{"formula": "orthorhombic Ta₂Hf₂O₉", "sg": "Ima2, orthorhombic", "case": "(310) surface plane", "xc": "DFT (r2SCAN)", "surface energy per unit area [J m⁻²]": 1.7}
{"formula": "PtIn32Sb31", "sg": "Cm", "xc": "r2SCAN+rVV10", "crystal density [g/cm3]": 5.76, "energy above the lowest-energy combination of other phases [meV/atom]": 36, "cohesive energy [eV/atom]": 2.96, "electronic DOS g(E_F) [per eV per atom]": 0.07}
{"formula": "trigonal HfZnN₂", "sg": "P3m1, trigonal", "xc": "r2SCAN+rVV10", "volume per atom [Å³ per atom]": 12}
{"formula": "hexagonal tantalum(IV) carbide", "sg": "P6₃/mmc, hexagonal", "case": "Cu in dilute solid solution", "xc": "DFT (r2SCAN)", "enthalpy of dissolution per Cu atom [eV]": 3.26, "solution energy of Cu at the solubility limit [eV]": 3.26, "Cu-induced volume change per dopant atom [Å3]": -1.0, "change in heat of solution ΔH_sol on going from the elemental reference to saturation [eV]": 0.00}
{"formula": "orthorhombic CuGeO3", "sg": "Pmma", "xc": "DFT (r2SCAN)", "formation enthalpy [eV/atom]": -1.4}
{"formula": "rhombohedral In₂ZrHf₂N₂", "sg": "R3̄m, rhombohedral", "xc": "DFT (r2SCAN)", "net magnetic moment μ [μB per atom]": 0.0}
{"formula": "monoclinic GeOsSe", "sg": "P2₁/c, monoclinic", "xc": "r2SCAN+rVV10", "formation energy of the most stable exchange antisite pair [eV]": 5.21}
{"formula": "rhombohedral La₂Te₂S", "sg": "R3̄m, rhombohedral", "xc": "HSE06+D3", "net magnetic moment μ [μB per atom]": 0.0}
{"formula": "tetragonal ZnPt₆Sc", "sg": "P4/mmm, tetragonal", "xc": "DFT (r2SCAN)", "net magnetic moment μ [μB per atom]": 0.0}
{"formula": "orthorhombic Nb₂Ba₂O₇", "sg": "Cmc2₁, orthorhombic", "xc": "DFT (PBEsol)", "crystal density [g/cm3]": 5.93, "energy above the lowest-energy combination of other phases [meV/atom]": 6}
{"formula": "hexagonal Be₄AgSbO₇", "sg": "P6₃mc, hexagonal", "xc": "DFT (r2SCAN)", "formation enthalpy [eV/atom]": -2.3}
{"formula": "Cu2BeSiS4", "sg": "I-4", "xc": "r2SCAN+rVV10", "crystal density [g/cm3]": 3.70, "energy above the lowest-energy combination of other phases [meV/atom]": -17, "cohesive energy [eV/atom]": 4.40}
{"formula": "hexagonal ZrCo₂Ge", "sg": "P6₃/mmc, hexagonal", "xc": "DFT (r2SCAN)", "largest atom-resolved magnetic moment [μ_B]": 1.28, "volume magnetization μ_0M [T]": 0.00, "absolute DOS spin polarization at E_F [%]": 0.00, "ferromagnetic stabilization energy relative to the lowest competing magnetic order [meV per magnetic atom]": -60}
{"formula": "monoclinic BeZn₄HgTe₆", "sg": "Cm, monoclinic", "xc": "r2SCAN+rVV10", "shear modulus μ [GPa]": 24, "Young's modulus of elasticity [GPa]": 63}
{"formula": "TaIr2Ga2", "sg": "I4/mmm", "xc": "DFT (r2SCAN)", "formation enthalpy [eV/atom]": -0.4}
{"formula": "tetragonal VZrGe", "sg": "P4/nmm, tetragonal", "xc": "DFT (r2SCAN)", "largest atom-resolved magnetic moment [μ_B]": 0.94, "volume magnetization μ_0M [T]": 0.00, "absolute DOS spin polarization at E_F [%]": 0.00, "ferromagnetic stabilization energy relative to the lowest competing magnetic order [meV per magnetic atom]": -14}
{"formula": "Lu2Ac3Al3O12", "sg": "Ia-3d", "xc": "DFT (r2SCAN)", "crystal density [g/cm3]": 7.67, "energy above the lowest-energy combination of other phases [meV/atom]": 52, "cohesive energy [eV/atom]": 6.82}
{"formula": "rhombohedral Hf₁₁Sc₃C₁₃", "sg": "R3̄m, rhombohedral", "xc": "DFT (PBEsol)", "bulk modulus K [GPa]": 214}
{"formula": "monoclinic nickel tungsten oxide", "xc": "DFT (r2SCAN)", "shear modulus μ [GPa]": 75, "Young's modulus of elasticity [GPa]": 196}
{"formula": "Sr8Ga16S31", "sg": "P1", "xc": "hybrid DFT (HSE06)", "formation enthalpy [eV/atom]": -1.3}
{"formula": "cubic Hf₇Mg₈PbF₄₈", "sg": "Fm3̄m, cubic", "case": "(210) surface plane", "xc": "DFT (r2SCAN)", "remark": "may be polar", "surface energy per unit area [J m⁻²]": 0.8}
{"formula": "tetragonal BeSi₃As₂", "sg": "I4̄m2, tetragonal", "case": "(116) surface plane", "xc": "DFT (r2SCAN)", "surface energy per unit area [J m⁻²]": 1.2}
{"formula": "cubic bismuth orthoborate", "sg": "P2₁3, cubic", "xc": "a fit to the RPA's screening (on r2SCAN's bands)", "inverse screening length μ [Å⁻¹]": 1.31}
{"formula": "cubic barium metatantalate", "sg": "Fm3̄m, cubic", "case": "(110) surface plane", "xc": "DFT (r2SCAN)", "surface energy per unit area [J m⁻²]": 3.3}
{"formula": "rhombohedral ZnPbH₆F₁₂", "sg": "R3̄, rhombohedral", "xc": "hybrid DFT (HSE06)", "calculated E_g [eV]": 5.8}
{"formula": "monoclinic ZnNi₉La₄CsGe₁₀", "sg": "Cc, monoclinic", "xc": "DFT (r2SCAN)", "elongation of the Wulff shape": 1.01, "flatness of the equilibrium crystal shape": 3.3, "surface area fraction of the dominant form on the equilibrium crystal shape [%]": 62, "weighted surface energy of the Wulff shape [J m⁻²]": 0.61, "5 nm particle formation energy [eV/atom]": -0.457, "Wadell sphericity of the Wulff polyhedron": 0.72}
{"formula": "orthorhombic barium metagermanate", "sg": "P2₁2₁2₁, orthorhombic", "case": "interstitial Cu", "xc": "DFT (r2SCAN)", "remark": "may include the filling of a band", "E_bind (single Cu interstitial) [eV]": -3.69}
{"formula": "Y3InAs2Te2", "sg": "R-3m", "xc": "DFT (r2SCAN)", "weighted surface energy of the Wulff shape [J m⁻²]": 0.29, "surface area fraction of the dominant form on the equilibrium crystal shape [%]": 62, "flatness of the equilibrium crystal shape": 3.54, "elongation of the Wulff shape": 1, "Wadell sphericity of the Wulff polyhedron": 0.68, "5 nm particle formation energy [eV/atom]": -1.380}
{"formula": "ThRhAsO", "sg": "P4/nmm", "xc": "DFT (r2SCAN)", "volume per atom [Å³ per atom]": 17}
{"formula": "cubic PtZrSi", "sg": "F4̄3m, cubic", "xc": "DFT (r2SCAN)", "crystal density [g/cm3]": 9.18, "energy above the lowest-energy combination of other phases [meV/atom]": 92, "cohesive energy [eV/atom]": 6.48}
{"formula": "hexagonal In₃Ir₂OsLa₃", "sg": "P6̄2m, hexagonal", "xc": "DFT (r2SCAN)", "calculated E_g [eV]": 0.0}
{"formula": "orthorhombic Ti₇C₆N", "sg": "Immm, orthorhombic", "xc": "DFT (r2SCAN)", "bulk modulus K [GPa]": 269}